DFT results

When Ni$_{12}$Ca$_2$As$_7$ [No. 174] (crystal structure from r2SCAN) is calculated with PBEsol + Boltzmann transport with a constant relaxation time (remark: the same calculation in r2SCAN missed its lab check on Hall coefficients for a constant mean free path; the mean Hall coefficient's sign depends on the scattering that is assumed; so anisotropic that a polycrystal's value can lie far from the mean), the ordinary low-field Hall coefficient R$_H$ for B ∥ a at 295 K (negative for electrons) is 2.15 ×10⁻¹⁰ m³/C, the weak-field ordinary Hall constant at 295 K for a c-axis field (positive if hole-like) is -4.04 ×10⁻¹⁰ m³/C and the orientationally averaged weak-field ordinary Hall coefficient at 295 K is 0.086 ×10⁻¹⁰ m³/C.
When the capture of a free electron by vapor-phase SiCl(NH$_2$)$_2$ with dissociation to SiCl(NH$_2$)⁻ + NH$_2$ is calculated with ωB97M-V//ωB97X-D3(BJ) (remark: not checked against measurements), the 0 K thermochemical limit for the reaction is 2.29 eV.